Computed values

Formula	Space group	Case	Functional	Result
Cu3Zn	C2/m	neutral copper-site vacancy (V_Cu) (site 3 of 3), 32-atom supercell, Zn-rich conditions	r2SCAN	formation energy 0.85 eV
Na2CdSiSe3S	Cm	-	r2SCAN	effective mass of electrons 0.25 m_0
Ga4BP4Sb	R3m	(11-20) surface, 3.8 Å film	r2SCAN	specific surface energy 0.40 J m⁻²
Sr3BeN2O	P4/mmm	(1 1 0) surface plane, 7.9-Å-thick slab	HSE06	ionisation energy 3.28 eV